crystal	case	theory	remark	mean energy of the third-lowest majority-spin Ti d level in the conduction band (above the valence band edge) [eV]	bottom of the third-lowest majority-spin Ti d level in the conduction band (above the valence band edge) [eV]	top of the third-lowest majority-spin Ti d level in the conduction band (above the valence band edge) [eV]	filling of the third-lowest majority-spin Ti d level in the conduction band [%]	share on Ti of the third-lowest majority-spin Ti d level in the conduction band [%]
InGaZnO$_4$ (space group R3m) doped with 1.4×10²¹ cm⁻³ Ti on 11.1% of the In sites	layered Ga/Zn ordering, periodically repeated neutral impurities, r2SCAN lattice of the pure host crystal, spin-orbit coupling not included	TASK on r²SCAN geometries	not checked against measurements; dopant states pin the Fermi level, so the carrier count is an estimate	6.19	5.76	6.63	0.0	45